rock-salt ZnO (space group Fm-3m) by r²SCAN+rVV10 → energy difference ΔE with respect to the P42/mnm phase 39.78 meV per atom
zinc-blende beryllia by PBE+D3 (remark: doubtful: it includes the strain energy of another functional's geometry) → energy difference ΔE with respect to the P42/mnm phase -32.84 meV per atom
nickel(II) bromide (NiBr2) (space group P-3m1, trigonal), started as C2/m by PET-OMat-S (machine-learned potential) (remark: doubtful: it includes the strain energy of another functional's geometry) → energy difference ΔE with respect to the P42/mnm phase -98.64 meV per atom